DFT results

Within transition-state theory on ωB97M-V//r2SCAN+rVV10, the reaction O-H* + AlMe2(OiPr) → O-AlMe2* + iPrOH (AlMe2(OiPr) = isopropoxodimethylaluminium) on methylated amorphous SiO2 (a model of SiOCH), with 2.8 Si-CH3 and 1.4 OH per nm² (1.45 nm² cell, gas at 10 Pa) (remark: not checked against measurements; an upper limit; one patch of a glass that a learned potential made; the slab may have a lower form) is found to have a k_B T² d ln k_des/dT for the gaseous product at 250 °C of 1.34 eV and a common logarithm of k_des in s⁻¹ for the volatile product at 250 °C of 5.2. The reaction C2H3O2* → CH3* + CO2 at a full inhibitor layer of acetic acid (bound by AcOH → C2H3O2* + ½ H2; 5.6 per nm²) on TiN(100) (clean surface) (slab cell with a surface area of 1.78 nm²) was studied in transition-state theory on rev-vdW-DF2//r2SCAN+rVV10 (remark: r2SCAN+rVV10 missed its lab check on layers' densities and losses; with estimated vibrations), where its k_B T² d ln k_des/dT for the gaseous product at 250 °C equals 0.46 eV and its common logarithm of k_des in s⁻¹ for the volatile product at 250 °C equals 11.7. The reaction N-H* + MoCl5 → N-MoCl4* + HCl on F/NH-terminated amorphous Si₃N₄ (4.3 F nm⁻², 4.3 NH nm⁻²) (1.16 nm² supercell, gas pressure 10 Pa) was studied in transition-state theory on rev-vdW-DF2//r2SCAN+rVV10 (remark: not checked against measurements; its edge-sharing tetrahedra may be unusually reactive; one patch of a glass that a learned potential made; the slab has a lower form), where its k_B T² d ln k_des/dT for the gaseous product at 250 °C equals 0.31 eV and its common logarithm of k_des in s⁻¹ for the volatile product at 250 °C equals 11.8. The reaction OH* + EtSH → SEt* + H2O (EtSH = ethanethiol) on OH-terminated amorphous HfO₂ (6.7 OH nm⁻²) (1.19 nm² supercell, gas pressure 10 Pa) was studied in transition-state theory on rev-vdW-DF2//r2SCAN+rVV10 (remark: not checked against measurements; one patch of a glass that a learned potential made), where its k_B T² d ln k_des/dT for the gaseous product at 250 °C equals 0.71 eV and its common logarithm of k_des in s⁻¹ for the volatile product at 250 °C equals 9.5. The reaction [C2H5S]* + Ru(tmm)(CO)3 → [C2H5S]Ru(tmm)(CO)2* + CO (Ru(tmm)(CO)3 = tricarbonyl(trimethylenemethane)ruthenium) at a full inhibitor layer of ethanethiol (bound by EtSH → C2H5S* + ½ H2; 6.1 per nm²), less one molecule per cell, on bare Cu(111) surface (1.48 nm² supercell, gas pressure 10 Pa) was studied in transition-state theory on optB88-vdW//r2SCAN+rVV10 (remark: not checked against measurements; with estimated vibrations), where its k_B T² d ln k_des/dT for the gaseous product at 250 °C equals 0.16 eV and its common logarithm of k_des in s⁻¹ for the volatile product at 250 °C equals 12.5. The reaction O-H* + MoO2Br2 → O-MoO2Br* + HBr on OH-terminated amorphous Al₂O₃ (7.2 OH nm⁻²) (1.11 nm² supercell, gas pressure 10 Pa) was studied in transition-state theory on optB88-vdW//r2SCAN+rVV10 (remark: not checked against measurements; one patch of a glass that a learned potential made; other bonds change too; the slab has a lower form), where its k_B T² d ln k_des/dT for the gaseous product at 250 °C equals 0.45 eV and its common logarithm of k_des in s⁻¹ for the volatile product at 250 °C equals 10.6. The reaction O-H* + Mo(MeCp)(CO)2(NO) → O-Mo(CO)2(NO)* + MeCpH (Mo(MeCp)(CO)2(NO) = dicarbonyl(methylcyclopentadienyl)(nitrosyl)molybdenum) on OH-terminated amorphous TiO₂ (4.1 OH nm⁻²) (1.46 nm² supercell, gas pressure 10 Pa) was studied in transition-state theory on optB88-vdW//r2SCAN+rVV10 (remark: not checked against measurements; one patch of a glass that a learned potential made), where its k_B T² d ln k_des/dT for the gaseous product at 250 °C equals 1.10 eV and its common logarithm of k_des in s⁻¹ for the volatile product at 250 °C equals 6.7. Within transition-state theory on ωB97M-V//r2SCAN+rVV10, the reaction OH* + aniline → NHPh* + H2O on GaN(0001), with OH on three in four of the top Ga atoms and H2O on the rest (1.05 nm² cell, gas at 10 Pa) (remark: not checked against measurements; other bonds change too; the polar slab has an unscreened field; the slab has a lower form) is found to have a k_B T² d ln k_des/dT for the gaseous product at 250 °C of 0.60 eV and a common logarithm of k_des in s⁻¹ for the volatile product at 250 °C of 10.8. The reaction OH* + BuPO3H2 → O2P(OH)Bu* + H2O (BuPO3H2 = butylphosphonic acid) on OH-terminated amorphous Ta₂O₅ (4.7 OH nm⁻²) (1.27 nm² supercell, gas pressure 10 Pa) was studied in transition-state theory on rev-vdW-DF2//r2SCAN+rVV10 (remark: not checked against measurements; one patch of a glass that a learned potential made; the slab has a lower form; with estimated vibrations), where its k_B T² d ln k_des/dT for the gaseous product at 250 °C equals 1.10 eV and its common logarithm of k_des in s⁻¹ for the volatile product at 250 °C equals 5.6. Within transition-state theory on ωB97M-V//r2SCAN+rVV10, the reaction O-H* + SiMe3(NMe2) → O-SiMe3* + HNMe2 (SiMe3(NMe2) = (dimethylamino)trimethylsilane) on Si(100)-(2×1) surface with one OH and one H per dimer and all OH groups aligned on one side of the row (1.18 nm² supercell, gas pressure 10 Pa) (remark: not checked against measurements) is found to have a k_B T² d ln k_des/dT for the gaseous product at 250 °C of 0.24 eV and a common logarithm of k_des in s⁻¹ for the volatile product at 250 °C of 12.8. The reaction O-H* + HfCp2Cl2 → O-Hf(C5H5)2Cl* + HCl (HfCp2Cl2 = dichlorobis(cyclopentadienyl)hafnium) on OH-terminated a-WO₃ (4.1 OH/nm²) as a model for tungsten native oxide (1.46 nm² supercell, gas pressure 10 Pa) was studied in transition-state theory on optB88-vdW//r2SCAN+rVV10 (remark: not checked against measurements; a structure isn't fully relaxed; one patch of a glass that a learned potential made), where its k_B T² d ln k_des/dT for the gaseous product at 250 °C equals 0.50 eV and its common logarithm of k_des in s⁻¹ for the volatile product at 250 °C equals 10.4.